| Compound | Space group | System | Functional | Remark | Result |
|---|---|---|---|---|---|
| Pd4MnW | P4/mmm | - | PET-OMat-S (machine-learned potential) | not the ground state | ΔHf -0.14 eV per atom |
| MoW3Nb | Fmm2 | [010] axis strained uniaxially by +3% | DFT-PBEsol | doubtful | energy relative to the unstrained structure 13.50 meV atom⁻¹ |
| FeTlSe2 | C2/m | - | DFT (r2SCAN) | not the ground state; doubtful | density of states N(E) averaged over approximately EF ± 0.2 eV 0.672 states/eV per atom |
| CaSb2RuO6 | R3 | [0001] axis strained uniaxially by -4.5% | DFT-PBEsol | - | net magnetization 0.20 μ_B/atom |
| NiCoFe2 | P4/mmm | - | r2SCAN+SOC | - | density of states N(E) averaged over approximately EF ± 0.2 eV 0.854 states/eV per atom; largest local spin magnetic moment μ_spin 2.849 Bohr magnetons; largest absolute orbital contribution to an atom's magnetic moment 0.066 Bohr magnetons |
| Li4Pt5 | I4/mmm | - | PET-OMat-S (machine-learned potential) | - | ΔHf -0.46 eV per atom |
| Al6Cu2NiPt | P3m1 | - | GAM | - | ΔHf -0.15 eV per atom |
| ZrTiGe2Se2 | P4mm | on the lattice of ZrTiSi2Se2 | HSE12 | - | computed band gap 0.00 eV |